DFT results

Q: What does r2SCAN+D4 give for a (11-20)-oriented ordered Mg₀.₇₅Zn₀.₂₅O surface in No. 166 (6.0 Å thick film)?
A: The computed bandgap energy is 1.9 eV.

Q: What does HSE06@PBE give for an atomically thin sheet of SnBeS₂ in No. 8 (1 layer thick)?
A: The computed bandgap energy is 2.2 eV.